First-principles data

amorphous Ti-Nb-O (cation ratio Ti:Nb = 89:11) | r2SCAN+rVV10 (remark: a learned potential made the glass) | harmonic c_V at 500 K: 0.780 J g⁻¹ K⁻¹ | harmonic c_V at 600 K: 0.810 J g⁻¹ K⁻¹
amorphous Hf₂Si₂N₂O₅, holes trapped by the film itself, mean value for the sites sampled | HSE06 (remark: this method failed its lab check in oxides; a learned potential made the glass) | U_eff (q = +1): -0.02 eV
amorphous Hf-Y-O (cation ratio Hf:Y = 88:12) | r2SCAN+rVV10 (remark: a learned potential made the glass) | density: 9.00 g/cm3
amorphous Al₃₃Si₁₀.₄O₂₉.₅N₂₇.₂ | r2SCAN+rVV10 (remark: a learned potential made the glass) | average BEC of Al: 2.72 e | average BEC of N: -2.32 e | average BEC of O: -2.01 e | average BEC of Si: 3.10 e
Cu₃Zr glass | r²SCAN (remark: a learned potential made the glass; some cells are partly ordered) | harmonic c_V at 100 K: 0.236 J g⁻¹ K⁻¹ | harmonic c_V at 150 K: 0.291 J g⁻¹ K⁻¹ | harmonic c_V at 200 K: 0.316 J g⁻¹ K⁻¹ | harmonic c_V at 250 K: 0.329 J g⁻¹ K⁻¹ | harmonic c_V at 300 K: 0.336 J g⁻¹ K⁻¹ | harmonic c_V at 400 K: 0.344 J g⁻¹ K⁻¹
amorphous Ge-Te-Se (33 at.% Te and 17 at.% Se, balance Ge) | r2SCAN+rVV10 (remark: a learned potential made the glass; this method failed its lab check; its conductivities tend to be low) | κ_AF(100 K): 0.169 W/(m·K) | κ_AF(150 K): 0.179 W/(m·K) | κ_AF(200 K): 0.183 W/(m·K) | κ_AF(250 K): 0.185 W/(m·K) | κ_AF(400 K): 0.187 W/(m·K) | κ_AF(500 K): 0.187 W/(m·K)
amorphous titanium tantalum yttrium oxide (Ti₀.₄Ta₀.₃₅Y₀.₂₅O₂.₀₅) | r²SCAN (remark: a learned potential made the glass) | DC dielectric constant: 21.779
amorphous As31Ge31S38 | r2SCAN+rVV10 (remark: a learned potential made the glass; this method failed its lab check; its conductivities tend to be low) | κ_AF(600 K): 0.220 W/(m·K)
amorphous ZTO (Sn:Zn = 58:42) | r2SCAN+rVV10 (remark: a learned potential made the glass) | Cahill-Pohl minimum thermal conductivity at 300 K: 0.98 W/(m·K) | high-temperature k_min from the Cahill model: 1.1 W/(m·K) | longitudinal acoustic velocity: 5.36 km/s | v_T: 2.66 km/s
amorphous In-W-Ga-O (cation ratio In:W:Ga = 82:12:6) | r2SCAN+rVV10 (remark: a learned potential made the glass) | density: 6.845 g/cm3 | E-modulus: 93.179 GPa | cation coordination number (mean): 5.579 | mean bond length: 2.111 angstrom | formation energy E_f: -1.877 eV/atom
amorphous Si₂₃.₅Y₁₅Al₂O₃₃.₃N₂₆.₂ | r2SCAN+rVV10 (remark: a learned potential made the glass) | Cahill-Pohl minimum thermal conductivity at 300 K: 1.2 W/(m·K) | high-temperature k_min from the Cahill model: 1.4 W/(m·K) | longitudinal acoustic velocity: 6.62 km/s | v_T: 3.62 km/s
amorphous As17Ge10Te73 | r2SCAN+rVV10 (remark: a learned potential made the glass) | density: 5.490 g/cm3 | E-modulus: 19.797 GPa | mean coordination number (MCN): 2.480 | mean bond length: 2.702 angstrom | formation energy E_f: 0.096 eV/atom
amorphous Zr₂Al₂O₇, cobalt-on-aluminum substitution | HSE06 (remark: this method failed its lab check; a learned potential made the glass) | σ[ε(+1/0)] over sites, level referenced to the VBM: 0.32 eV | σ[ε(0/-1)] over sites, level referenced to the VBM: 0.32 eV | σ[ε(-1/-2)] over sites, level referenced to the VBM: 0.18 eV
amorphous gallium tin zinc zirconium oxide (Ga₀.₃₂Sn₀.₃Zn₀.₂₁Zr₀.₁₇O₁.₆₃) | r²SCAN (remark: a learned potential made the glass) | DC dielectric constant: 14.357
amorphous Zn37In35Si28 oxide | r2SCAN with HSE06's shift (remark: a learned potential made the glass) | RI at 633 nm: 1.880
amorphous Nb78Ga15Ti7 oxide | r2SCAN+rVV10 (remark: a learned potential made the glass; the cells have voids) | harmonic c_V at 100 K: 0.204 J g⁻¹ K⁻¹ | harmonic c_V at 150 K: 0.308 J g⁻¹ K⁻¹ | harmonic c_V at 200 K: 0.388 J g⁻¹ K⁻¹ | harmonic c_V at 250 K: 0.448 J g⁻¹ K⁻¹ | harmonic c_V at 300 K: 0.494 J g⁻¹ K⁻¹ | harmonic c_V at 400 K: 0.553 J g⁻¹ K⁻¹